Calculated properties

CuAlSiSe4 (I-4) by PBEsol (remark: doubtful) => hole mass (harmonic mean over directions) 0.444 m_e
ordered Sn₀.₅Ge₀.₅S₀.₅Se₀.₅ (No. 160) by PBEsol (remark: doubtful: the gap is so narrow that the bands may be inverted) => hole mass (harmonic mean over directions) 0.259 m_e
Sc₂SbAsO₆ (No. 160) by r2SCAN => hole mass (harmonic mean over directions) 1.822 m_e
ordered PbS₀.₈Se₀.₂ (No. 139) by r²SCAN+rVV10 => hole mass (harmonic mean over directions) 0.140 m_e